First-principles data

La5P4Sb (Immm) | DFT (r2SCAN) | density of states within about 0.2 eV of the Fermi level 0.064 states/eV per atom
rhombohedral InMg2N (R-3m, #166) | r2SCAN+SOC | density of states within about 0.2 eV of the Fermi level 0.199 states/eV per atom | mean Fermi velocity 7.038 10⁵ m/s
A15 V3Si | GW (G0W0 from PBE) | density of states within about 0.2 eV of the Fermi level 1.294 states/eV per atom
NiWSb2 (P63/mmc) | DFT (r2SCAN) | density of states within about 0.2 eV of the Fermi level 0.383 states/eV per atom | shear modulus (Hill average) 67.25 GPa | Young's modulus (Hill average) 173.6 GPa | elastic constant C11 189.4 GPa | elastic constant C12 91.67 GPa | elastic constant C13 116.9 GPa
tetragonal PtFe7 (I4/mmm, #139) | optB86b-vdW | density of states within about 0.2 eV of the Fermi level 0.634 states/eV per atom | spin polarisation near the Fermi level -29.38 % | largest spin moment on one atom 2.665 μB
cubic Cu4ZrIn (F-43m, #216) | BLYP | density of states within about 0.2 eV of the Fermi level 0.711 states/eV per atom
tetragonal Hf2Ge (I4/mcm, #140), +1.5% uniaxial deformation along [001], cell otherwise fixed | HSE12s+SOC (remark: doubtful) | density of states within about 0.2 eV of the Fermi level 0.372 states/eV per atom
YFe2GeP (I4mm) | AM05 | density of states within about 0.2 eV of the Fermi level 0.567 states/eV per atom